Computed values

non-SCC DFTB (tight binding) gives fluorite-type SiO2 in Fm-3m a relative total energy (P43212 phase taken as zero) of 1594 meV atom⁻¹.